SrHOBr (P63mc)
functional: r²SCAN
hole effective mass (harmonic mean over directions): 1.377 m₀

BiO2 (C2/c)
functional: PBEsol
hole effective mass (harmonic mean over directions): 1.817 m₀